We ran r2SCAN on UIr2Ge2 in P4/nmm and found that its unscreened plasma energy of free electrons is 2.80 eV, its least unscreened plasma energy over polarisations is 1.58 eV, its lowest plasmon is 18.24 eV, its sunlight absorbed by an opaque piece is 46 %, its daylight through a 10 nm film is 28 % and its width of hyperbolic range is 0.00 eV.
When D019 MoRh3 is calculated with r2SCAN, the field gradient Vzz (Mo) is -2.31 ×10²¹ V/m², the field gradient's asymmetry (Mo) is 0.00, the quadrupole coupling size (Mo) is 1.23 MHz, the highest NQR line (Mo) is 0.369 MHz, the field gradient Vzz (Rh) is 1.51 ×10²¹ V/m² and the field gradient's asymmetry (Rh) is 0.45.
When orthorhombic Ba5In2Sb6 in No. 55 is calculated with r2SCAN+rVV10, the mean electron effective mass is 0.33 electron masses.
We ran r2SCAN+SOC on orthorhombic Cs2HfSeS2 in No. 63 and found that its valence spin splitting is 0.00 meV, its valence spin splitting coefficient α is 0.00 eV Å, its conduction spin splitting is 0.00 meV and its conduction spin splitting coefficient α is 0.00 eV Å.
We ran r2SCAN on hexagonal Mg3Al5 in No. 194 and found that its resistivity times mean free path along worst axis is 15.8 ×10⁻¹⁶ Ω m².
When tetragonal Sc2MgAu in No. 123 is calculated with r2SCAN, the states at Fermi level with spin-orbit coupling is 0.76 per eV per atom.
When orthorhombic Ac3FeO6 in No. 36 is calculated with r2SCAN+U, the electrons per atom (filled shells, Fe 3d) is 5.7, the band centre from the valence band top (filled shells, Fe 3d) is -4.82 eV, the electrons per atom (filled shells, Ac 6d) is 1.1, the band centre from the valence band top (filled shells, Ac 6d) is -2.09 eV, the electrons per atom (filled shells, Ac 5f) is 0.4 and the band centre from the valence band top (filled shells, Ac 5f) is -1.54 eV.
When NbRh5Zn2 in I4/mmm is calculated with r2SCAN, the quadrupole coupling size (Zn) is 2.81 MHz and the highest NQR line (Zn) is 0.843 MHz.
When tetragonal ScIn4 in No. 87 is calculated with r2SCAN, the plasma frequency is 5.66 eV, the rms Fermi velocity is 6.36 ×10⁵ m/s, the resistivity times mean free path is 10.6 ×10⁻¹⁶ Ω m², the lowest plasma frequency is 5.38 eV, the highest plasma frequency is 5.80 eV and the resistivity times mean free path along best axis is 10.2 ×10⁻¹⁶ Ω m².
When Pd4BiAs in P21/m is calculated with r2SCAN, the interband ε2 (0.5 eV) is 91, the interband ε2 (0.75 eV) is 56, the interband ε2 (1 eV) is 39, the interband ε2 (1.25 eV) is 28, the interband ε2 (1.5 eV) is 23 and the interband ε2 (2 eV) is 19.
When monoclinic TiNb3Mn8 in No. 8 is calculated with r2SCAN, the log moment slope with log volume is 1.89 and the hydrostatic bulk modulus is 94.2 GPa.
When cubic GdMgNi4 in No. 216 is calculated with r2SCAN, the interband ε2 (3 eV) is 11 and the interband ε2 (5 eV) is 9.3.
When rhombohedral Y2MnFe in No. 160 is calculated with r2SCAN+rVV10, the net magnetic moment is 0.1 μB per atom.
We ran r2SCAN+rVV10 on rhombohedral InGeTe3 in No. 148 and found that its field gradient Vzz (In) is -1.07 ×10²¹ V/m², its field gradient's asymmetry (In) is 0.00, its quadrupole coupling size (In) is 20.0 MHz, its highest NQR line (In) is 3.34 MHz, its field gradient Vzz (Ge) is -4.74 ×10²¹ V/m² and its field gradient's asymmetry (Ge) is 0.00.
We ran r2SCAN on hexagonal Mg3AgAu5 in No. 193 and found that its unscreened plasma energy of free electrons is 6.88 eV, its least unscreened plasma energy over polarisations is 6.83 eV, its plasmonic quality −ε1/ε2 at 633 nm is 2.1, its sunlight absorbed by an opaque piece is 18 %, its daylight through a 10 nm film is 35 % and its width of hyperbolic range is 0.00 eV.
We ran r2SCAN on orthorhombic La6Rh4Ag in No. 63 and found that its mean Bader charge (La) is 1.26 e, its mean Bader charge (Rh) is -1.56 e and its mean Bader charge (Ag) is -1.30 e.